Computed values

We ran PBEsol ΔSCF on r²SCAN geometries on germanium incorporated on the silicon sublattice next to vanadium incorporated on the silicon sublattice in 4H-SiC (4H polytype, charge +1, on the Si site with 4 C at 1.89 to 1.90 Å and the Si site with 4 C at 1.88 to 1.89 Å, atom: V with 4 C at 1.92 Å, part of the defect) (remark: such values missed their lab check, which had only other elements; less sure, as charge may have moved towards the hole) and found that its core-level V 2p binding-energy shift relative to vanadium (V, not a vacancy) on Si's site at charge +1 is -0.03 eV.